Simulation summary

## free-standing (-111) slab of monoclinic (P21/c) ZrO2 with 6 cation layers, bare, doped with 1 Ta for Zr and 1 N for O per 44 Å² cell, dopants in the middle layers
r²SCAN+rVV10 results
remark: not checked against measurements
effective coordination number averaged over Ta sites: 6.2
average length of the bonds formed by tantalum: 2.053 Å
average Bader charge of Ta: 2.88 e
mean N–cation coordination number: 4
average length of the bonds formed by nitrogen: 2.170 Å
average Bader charge of N: -1.63 e